{"compound": "monoclinic C₈H₆S₂", "space_group": "P2₁/c, No. 14", "system": "-1.5% strain applied along the [001] axis", "method": "PET-OMat-S+D3(BJ) (machine-learned potential)", "strain energy [meV/atom]": 0.055, "uniaxial normal stress (compression negative) [GPa]": -0.041}
{"compound": "YSc2AlC", "space_group": "P4/mmm", "method": "HSE06", "single-crystal elastic constant C33 [GPa]": 226.4, "single-crystal elastic constant C44 [GPa]": 75.24, "Hill-averaged Poisson ratio": 0.169, "longitudinal wave velocity of the polycrystalline aggregate [km/s]": 7.609, "transverse elastic wave velocity in the polycrystal [km/s]": 4.802, "θD^el [K]": 580.9}
{"compound": "Cu3S2Se", "space_group": "R3m", "method": "N12", "single-crystal elastic constant C33 [GPa]": 137.3, "single-crystal elastic constant C44 [GPa]": 16.08, "Hill-averaged Poisson ratio": 0.416, "longitudinal wave velocity of the polycrystalline aggregate [km/s]": 4.466, "transverse elastic wave velocity in the polycrystal [km/s]": 1.690, "θD^el [K]": 218.2}
{"compound": "ZrTi2V6", "space_group": "C2/m", "system": "on the lattice of ZrTi2Nb6", "method": "PET-OMat-S (machine-learned potential)", "bulk modulus B [GPa]": 39}